Simulation summary

Compound, Symmetry, System, Method, Remark, Result
tantalum silicide TaSi2, No. 153, "Lu_Ta, substituted fraction x = 1/9", rev-vdW-DF2, doubtful: it includes the strain energy of another functional's geometry, energy of substitution 0.4 eV
ZnVO3, P-1, "(001) surface, 10.0 Å film", MS1, -, ionization potential 5.5 eV
ordered Hf0.5Ti0.5N, No. 164, -, LDA (VWN), -, average DOS within approximately ±0.4 eV of the Fermi level 0.364 states/eV per atom
potassium tantalum niobium oxide K2TaNbO6, No. 44, "V_O× (site 1 of 3), 30-atom supercell, elemental reference states", DFT (LDA), doubtful: it includes the strain energy of another functional's geometry, defect formation enthalpy ΔHf 5.9 eV
Fe5Ga, C2/m, "(010) surface, 8.0 Å film", DFT-HSE06, doubtful: it includes the strain energy of another functional's geometry, surface energy 1.8 J/m²
Ru2Co3, -, "(001) film, about 13 Å thick ({110} on the underlying cubic axes), with Pd for the outermost Ru", DFT-HSE06, -, average DOS within approximately ±0.2 eV of the Fermi level 0.282 states/eV per atom; spin polarization near EF 0.38 %; maximum local spin moment 2.303 μ_B
scandium molybdenum nitride Sc5MoN6, No. 12, "(010) face, film thickness 14.0 Å", DFT-HSE06, -, calculated band gap 0.0 eV
Ti-Nb-Ru-Al compound Ti2NbRu6Al3, No. 164, "Al_Ti×, 36-atom host supercell", DFT-HSE06, -, average DOS within approximately ±0.4 eV of the Fermi level 0.478 states/eV per atom
Mo2S2SeTe, C2/m, "sheet, 3 layers", DFT (LDA), -, hole effective mass (harmonic mean over directions) 1.178 m0
ordered Mg0.5Zn0.5Se, No. 156, "Sb_Se (next to 1 Mg and 3 Zn), substituted fraction x = 1/18", DFT-r2SCAN, -, calculated width of the largest electronic gap close to EF 1.583 eV; calculated electronic gap between occupied and empty levels 0.000 eV
orthorhombic CoSe2, Pnnm, "(010) surface, 14.3 Å film", DFT (LDA), -, average DOS within approximately ±0.2 eV of the Fermi level 0.519 states/eV per atom
pyrochlore-type In2Si2O7, -, "As_O (4-fold site), substituted fraction x = 1/28", DFT-r2SCAN, -, average distance from the dopant site to its 4 nearest neighbors 2.356 Å; change in average atomic volume 5.181 %
hafnium zirconium carbide HfZr2C3, No. 164, "(10-10) face, film thickness 5.7 Å", DFT-r2SCAN, -, surface energy 3.9 J/m²
Pd-Bi compound Pd2Bi, No. 36, -, PET-MAD-S 1.6 (machine-learned potential), -, lowest zone-center optical phonon frequency (negative if imaginary) 36.23 cm^-1
Zr3Pt4, R-3, "Co substituting for Pt (site 1 of 3), 1 in 16", AM05, -, average DOS within approximately ±0.4 eV of the Fermi level 0.681 states/eV per atom
Ba-Ca-Mg compound BaCaMg, No. 12, -, r2SCAN+SOC, -, average DOS within approximately ±0.4 eV of the Fermi level 1.173 states/eV per atom
Tl3ClBr2 (010), No. 71, film thickness 13.0 Å, r2SCAN+rVV10, -, calculated Eg (direct) 3.075 eV
Cd3Hg2Zn2S7, Cm, "Bi substituting for Hg (site 1 of 2), 1 in 6", DFT-HSE06, -, calculated width of the largest electronic gap close to EF 1.442 eV; calculated electronic gap between occupied and empty levels 0.000 eV
calcium copper oxide CaCu2O3, No. 59, -, OFR2, -, average DOS within approximately ±0.4 eV of the Fermi level 0.277 states/eV per atom
RhNi2Zn3, P4/mmm, -, DFT-PBEsol, -, E_form -0.3 eV atom⁻¹
hafnium zirconium niobium nitride HfZr2NbN4, No. 123, -, DFT-PBEsol, without LO-TO splitting, top zone-centre optical mode 619 cm^-1
Sc-Sn compound Sc5Sn3, No. 193, "Ge_Sn, substituted fraction x = 1/12", DFT-r2SCAN, -, average DOS within approximately ±0.4 eV of the Fermi level 0.660 states/eV per atom
Ni-Cu compound Ni5Cu, No. 123, "(110) face, film thickness 3.5 Å", PBEsol+SOC, -, work function 5.1 eV
L21 TiCu2Al, -, "Zn_Ti, substituted fraction x = 1/8", DFT (LDA), -, average DOS within approximately ±0.4 eV of the Fermi level 0.429 states/eV per atom
Hf4SnC2Bi, No. 187, "Bi_Sn×, 32-atom host supercell", DFT-r2SCAN, -, average outward breathing displacement of the defect's nearest neighbours 0.013 Å; largest displacement magnitude among host-lattice atoms 0.027 Å
In-La-Y-Ga compound In3LaY2Ga3, No. 38, -, rVV10, -, average DOS within approximately ±0.4 eV of the Fermi level 0.584 states/eV per atom
Ti-Nb-Mn-Ru compound TiNbMnRu, No. 99, "(110) face, film thickness 19.3 Å", r2SCAN+rVV10, -, surface energy 3.2 J/m²
Ta-W compound TaW5, No. 12, "V_W× (site 3 of 3), tantalum-rich, 36 atoms/cell", DFT-r2SCAN, -, defect formation enthalpy ΔHf 4.2 eV
Fe-Pt-Ni compound Fe2Pt3Ni, No. 123, -, PET-OMat-S (machine-learned potential), without LO-TO splitting, top zone-centre optical mode 246 cm^-1
Ti5O2, -, "(001) film, about 8 Å thick", BEEF-vdW, -, average DOS within approximately ±0.2 eV of the Fermi level 0.889 states/eV per atom
Ag-Cu compound Ag5Cu, No. 38, "(010) face, film thickness 5.6 Å", DFT-HSE06, doubtful: it includes the strain energy of another functional's geometry, surface energy 1.0 J/m²
Pd5S, P-1, -, DFT-r2SCAN, -, B0 157 GPa